Computed values

Calculations on SnGa2Cd3O8 in #8 with revTPSS yield a conduction-band effective mass of 0.13 m_0.
Calculations on Sc3InAlN5 in I4mm with SevenNet-l3i5 (machine-learned potential) yield a lowest Γ-point phonon frequency excluding acoustic modes (imaginary reported as negative) of -181.6 cm-1.
With LAK, we obtain for Nb substituting for Hf (site 1 of 4) in Hf4ZrTiN6 in Cm (25% Nb) a DOS near E_F (about ±0.4 eV) of 0.326 states/eV per atom.
Calculations on substitutional Pt on the Ag site (Pt_Ag) in Ag2O in #134 ((001)-oriented, in-plane biaxial strain of -0.8%, 1 of 16 sites doped) with DFT-HSE06 yield a calculated energy gap between occupied and unoccupied states of 0.000 eV and a maximum site-projected spin moment of 0.502 μB.
With EAM (force field), we obtain for L10 PtPd in #123 an average volume per atom of 14.7 Å³/atom.
Calculations on a (11-20) slab of ordered Hg0.5Zn0.5S0.75Se0.25 in #156 (t_film = 4.1 Å) with PET-MAD-S 1.6 (machine-learned potential) yield a surface energy per unit area of 0.25 J/m².
Calculations on substitutional Cu on the Ni site (Cu_Ni) in Ni3Mn3AsP2 in #174 (on 1 of 9 sublattice sites) with DFT-PBE (remark: not the ground state) yield a cell parameter a of 5.981 Å, a cell length c of 3.487 Å, a ⟨d⟩ from the doped site to its 4 NNs of 2.345 Å and a relative change in volume per atom of 0.536 %.
Calculations on the (110) surface of CoAgAl2 in P4/mmm (6.1 Å film) with DFT-PBE yield a surface energy per unit area of 1.43 J/m².
Calculations on the neutral Ge vacancy (V_Ge) in Co7Sc4Ge6 in #229 (34-atom cell, chemical potentials of the pure elements) with revPBE (remark: doubtful: it includes the strain energy of another functional's geometry) yield a defect formation enthalpy ΔH_f of 2.52 eV.
Calculations on a (111) slab of L12 Fe3Ge (t_film = 6.2 Å) with DFT-PBEsol (remark: doubtful) yield a DOS near E_F (about ±0.2 eV) of 0.653 states/eV per atom and a spin polarization ratio near the Fermi energy of -23.68 %.
With DFT-PBEsol, we obtain for the (001) surface of Pd in Fm-3m (21.3 Å film) a surface energy per unit area of 1.90 J/m². As measured, Pd (fcc, Fm-3m) has a mean surface energy of 2.1 J/m².
Calculations on a two-dimensional (2D) nanosheet of SnPb5O6 in #6 (2-layer stack) with rVV10 yield a calculated bandgap of 1.49 eV.
Calculations on a (010) slab of TiSi in #65 (t_film = 8.3 Å) with DFT-PBEsol yield an electron work function of 3.65 eV.
Calculations on Pt2Pd2Ni2Si3 in #38 with DFT-r2SCAN yield a calculated bandgap of 0.00 eV.
Calculations on ordered CuIn0.5Al0.5O2 in #12 with DFT-PBEsol yield a Voigt–Reuss–Hill shear modulus of 52.01 GPa, an isotropic Young's modulus in the Voigt–Reuss–Hill (VRH) scheme of 140.8 GPa, a Voigt-Reuss-Hill Poisson ratio ν_VRH of 0.354, a polycrystalline P-wave velocity of 6.252 km s⁻¹ and a shear sound speed (polycrystalline) of 2.972 km s⁻¹.
With PBE+D3(BJ), we obtain for a (11-20) slab of ordered In0.5Ga0.5Sb in #156 (t_film = 4.5 Å) an ionization energy of 4.90 eV.